DFT results

Compound, Space group, Case, Method, Remark, Result
tetragonal TaIr₂Cu, I4/mmm, -0.8% (001) biaxial strain, PET-MAD-S 1.6 (machine-learned potential), -, E(ε) − E(0) 0.895 meV/atom; average in-plane stress (tensile positive) -1.147 GPa
tetragonal MgCu₂SiSe₄, I-42m, -, hybrid DFT (HSE06), -, calculated band-gap energy 2.01 eV
hexagonal Au₂Ag₃In, P-6m2, -, DFT (LDA), -, mean atomic volume 17.3 Å³ per atom
rhombohedral InGa₄P₅, R3m, uniaxially strained by -1% along [0001], DFT (r2SCAN), -, mean lateral strain ε_lat 0.198 %
orthorhombic Cd₄SSe₃, Pmn2₁, -, optPBE-vdW, -, calculated band-gap energy 0.58 eV
tetragonal Ca₅S₄Se, I4/mmm, -, DFT-PBEsol, -, elastic constant C33 134.0 GPa; elastic constant C44 32.11 GPa; Poisson's ratio (Hill) 0.224; longitudinal sound velocity v_l (polycrystalline) 6.192 km/s; v_t (polycrystal) 3.695 km/s; Debye temperature from elastic constants 428.1 K
monoclinic GaAl₂InAs₂PSb, Pm, -, hybrid DFT (HSE06), -, calculated band-gap energy 0.80 eV
tetragonal Ti₄RhIn, P4/mmm, -, MACE-MPA-0 (machine-learned potential), -, ΔE_f -0.37 eV/atom
VCr3, Immm, -, DFT (r2SCAN), -, mean atomic volume 11.7 Å³ per atom
CsSr2SbO, P4/mmm, -, vdW-DF-C09, -, mean atomic volume 29.1 Å³ per atom
tetragonal Sr₃PbSe₄, P4/mmm, -1% (001) biaxial strain, DFT (r2SCAN), -, E(ε) − E(0) 2.367 meV/atom; average in-plane stress (tensile positive) -1.278 GPa
Ca2SnSe3, P-3m1, -, PET-OMAD-S (machine-learned potential), without LO-TO splitting, ω_max(Γ) 246 1/cm
orthorhombic Ti₃WPd₂, Cmmm, under 3 GPa, DFT (r2SCAN), without LO-TO splitting, ω_max(Γ) 268 1/cm
cubic ZrPtCuAl, F-43m, -, SOGGA11, without LO-TO splitting, ω_max(Γ) 238 1/cm
chalcopyrite LiGaSe₂, -, -, DFT (r2SCAN), -, static relative permittivity 8.0
tetragonal Be₄SeTe₃, P-4m2, -, hybrid DFT (HSE06), without LO-TO splitting, ω_max(Γ) 564 1/cm
rhombohedral Nb₃Mo₄, R3m, -, MACE-MPA-0 (machine-learned potential), without LO-TO splitting, ω_max(Γ) 249 1/cm
monoclinic RuPSe, P2₁/c, -, DFT (r2SCAN), -, mean atomic volume 16.4 Å³ per atom
tetragonal Ga₆P₅As, P-4m2, -, PET-OMAD-S (machine-learned potential), -, ΔE_f -0.38 eV/atom
rhombohedral Na₂SrSnCl₆, R3, -, PBEsol+D3, doubtful: it relaxed to a cell whose proportions differ from the given one's by over 8%, mean atomic volume 26.6 Å³ per atom
ZrHfRu, I4mm, -, SOGGA, -, mean atomic volume 18.1 Å³ per atom
cubic Ca₂AuSb, Fm-3m, cell parameters taken from Sr₂AuSb, GLLB-SC, -, calculated minimum direct band gap 0.911 eV
BiNbO4, C2/c, +1% biaxial strain in the (001) plane, MACE-MPA-0 (machine-learned potential), -, E(ε) − E(0) 1.105 meV/atom; average in-plane stress (tensile positive) 1.236 GPa
trigonal MgHg₅S₃Se₃, P3m1, -, DFT (r2SCAN), without LO-TO splitting, ω_max(Γ) 292 1/cm
Ag2GaBSe2S2, C2, -, DD-r²SCANH, -, calculated band-gap energy 2.56 eV
rhombohedral CaCu₃, R-3m, -, r²SCAN+SOC, -, mean atomic volume 18.0 Å³ per atom
tetragonal Sr₃CaS₃O, P4/mmm, -, DFT-PBEsol, -, B_0 59 GPa
Pd2In3, P-3m1, +2.4% uniaxial strain along [0001], DFT-PBEsol, "doubtful: the k-mesh, or the interpolation on it, may be too coarse; without LO-TO splitting", ω_max(Γ) 179 1/cm
rhombohedral ZrSn₂S₆, R-3, -, RS-DDH, -, calculated band-gap energy 1.44 eV
hexagonal Sc₃AuIn₂Al₃, P-62m, -, rSCAN, -, density of electronic states g(E) within roughly 0.2 eV on either side of the Fermi level 0.415 states/eV per atom
orthorhombic SrAlGaSe₄, Ama2, cell parameters taken from BaAlGaSe₄, DFT-PBEsol, -, minimum optical phonon frequency ω_min at the Γ point (imaginary modes negative) 37.14 1/cm; average high-frequency dielectric constant 5.835; directionally averaged long-wavelength refractive index 2.416
trigonal SnHf₃CGe₃, P3m1, -, DFT-PBEsol, doubtful: it relaxed to a cell whose proportions differ from the given one's by over 8%, ΔE_f 0.53 eV/atom